formula; symmetry; system; method; remark; result
Sr3GeO5; P4/ncc; C on O's site, site 16g at 0.08 0.66 0.4; DFT-HSE06; -; "transition level above valence band (+4/+2) 1.92 eV; transition level below conduction band (+4/+2) 2.70 eV; transition level above valence band (+2/+1) 1.94 eV; transition level below conduction band (+2/+1) 2.68 eV; transition level above valence band (-1/-2) 3.29 eV; transition level below conduction band (-1/-2) 1.33 eV"
C₁₀H₁₈N₂O₈Zn; P2₁/c, no. 14; V(H) defect, Wyckoff 4e, x = 0.16, y = 0.24, z = 0.94, equilibrated with the competing phases the compound would decompose into; r2SCAN+rVV10 with HSE06 band edges; -; formation energy with Fermi level in mid gap 1.79 eV
kesterite SnZnCu₂Se₄; I-4, no. 82; V(Cu) defect, Wyck. 2a, frac. coords. 0 0 0, most defect-favoring growth limit; r2SCAN with HSE06 band edges; -; formation energy with Fermi level in mid gap 0.34 eV
In₄Ba; I4/mmm, no. 139; (101) surface plane, outermost layer half a plane of Ba, subsurface In; DFT-r2SCAN; -; work function 3.00 eV
Ag₂LaF₆; C2/m, no. 12; (20-1) surface plane, outermost layer F, subsurface Ag, F and F; DFT-r2SCAN; -; surface energy 0.16 J/m²
ordered Hf₀.₂₅Zr₀.₇₅O₂; I-42m, no. 121; (001) surface plane, outermost layer 2 O, subsurface HfZr, from the bulk band edges; DFT-r2SCAN; -; electron affinity 3.52 eV
V₄Al₂O₉; C2/c, no. 15; (100) surface plane, outermost layer O, subsurface V₂O₂, from the bulk band edges; r2SCAN+U; -; electron affinity 4.58 eV
zinc-blende GaP; -; migration of the Zn(Ga)–V(Ga) pair, charge state -4; DFT-r2SCAN; The guest and the vacancy have formal charges of one sign, so they may repel, and be kept together only by the definition; "migration barrier (in all three dimensions) 2.04 eV; top of the highest hop in which the guest moves 1.70 eV"
Mg₂Cu₃SbO₆; R-3c, no. 167; neutral V(Mg) defect, Mg-rich; DFT-r2SCAN; -; "unrelaxed formation energy 7.56 eV; change of net moment 2 μB"
Cu2CdSnSe2S2; C2; Mg on Cu's site; DFT-HSE06; -; "transition level above valence band (+1/0) 0.86 eV; transition level below conduction band (+1/0) 0.00 eV"
Al₃FeMn₂; P4/mmm, no. 123; (100) surface plane, outermost layer Mn₂Fe, subsurface 3 Al; DFT-r2SCAN; -; work function 3.89 eV
Ir₂CaSr₃O₉; P2₁/c, no. 14; (100) surface plane, outermost layer half a plane of Ca, subsurface O and Sr; DFT-r2SCAN; -; moment within spheres of topmost atoms (Ir) 0.78 μB
w-InN; -; migration of the N vacancy, ion charge: -3, path: the easiest that leads in all three directions; r2SCAN on a learned potential's paths; -; migration barrier in all three directions 2.27 eV
WLa₆O₁₂; R-3, no. 148; V(W) defect; r2SCAN with HSE06 band edges; -; "unpaired electrons (charge -4) 0.00; unpaired electrons (charge -6) 0.00"
La₀.₆₂₅Y₀.₃₇₅ScO₃; Pnma, no. 62; random substitutional alloy; DFT-HSE06; -; calculated band gap 5.95 eV
chalcostibite CuSbS2; Pnma; Cu vacancy, in the growth that favours it most; r2SCAN+rVV10 with HSE06 band edges; further charges may be stable; formation energy with Fermi level in mid gap 0.18 eV